Task: estimate the r2SCAN result for the (100) surface of BaGaAl (P4/nmm) (6.7 Å film).
Answer: electron work function 2.93 eV

Task: estimate the MS-PBEl result for a (001) slab of BaCuSn2 (Cmcm, no. 63) (6.9 Å thick film).
Answer: electron work function 3.49 eV

Q: What does PBEsol give for a slab cut parallel to the (0001) plane of Mg3YSc3 (~13 Å thick, indexed on the ordered crystal's axes, outermost Mg replaced by Zn)?
A: The electron work function is 3.43 eV.

Task: estimate the LDA result for Sr_{K} in RbKHgTe (F-43m, no. 216) (on 1 of 8 sublattice sites) (remark: doubtful).
Answer: total spin magnetic moment of the cell 0.000 Bohr magnetons and max. atomic spin moment ms 0.000 Bohr magnetons